DFT results

With r²SCAN-D4/SMD//B3LYP-D4, we obtain for the reaction of the H2PO4⁻ anion with Si(OSiH3)3–OSiH3 (model compound for SiO2) that cleaves the Si–O linkage in water (3 further explicit waters, etchant at 1 mol/L, associative path) (remark: this method missed its lab check) a ΔG‡ at 25 °C (maximum rise in G from the reactants or any prior minimum) of 58.3 kJ/mol and a log10(k_Eyring/s⁻¹) per bond at 25 °C with 1 mol/L etchant of 2.6.
Calculations on C on O's site in HfO2 [Pca21] (on the O site with 4 Hf neighbours at a mean 2.18 Å, net spin 0 μB at charge +6 and 1 μB at charge +5, in a metastable form at charge +6) with r²SCAN + one-dimensional multiphonon theory with HSE06 coupling (remark: it has rearranged away from the named sites; one charge is never the lowest (negative U); an unsure charge correction; the carrier changes its orbital on the way; a lower structure may be missing; from an extrapolated curve; the repulsion is overstated; such values missed their lab check badly, and real capture can be far faster) yield a direct MPE hole capture cross section at 300 K (initial charge +5) of 2.8e-24 cm².
Calculations on an O atom (bonded to 1 In and 2 Ga; 3.13 Å from the defect) at an O vacancy (charge +2; the missing O was bonded to 3 In and 1 Ga; nearest metals Ga at 2.3 Å, In at 2.3 Å, In at 2.4 Å, In at 2.7 Å and Ga at 2.9 Å) in amorphous In-Ga oxide (In:Ga = 1:2) with HSE06 on r²SCAN geometries (remark: such values missed their lab check; a learned potential made the glass) yield an oxygen-17 quadrupolar coupling C_Q of -3.25 MHz.
Calculations on the aqueous cleavage of the Si-Ge bond of Si(OH)2-Ge on an edge of a ten-atom cage cut from silicon and capped with H, as on a (100) face, with Si elsewhere (a cluster model of SiGe) by HF (3 further explicit waters, etchant at 1 mol/L, associative path) with ωB97M-V/SMD//B3LYP-D4 (remark: this method missed its lab check; in ωB97M-V/SMD it lies below a neighboring minimum, so is no barrier from that side) yield a ΔG‡(TS2) with respect to the separated reactants for Si–Ge bond scission at 25 °C of 35.6 kJ/mol.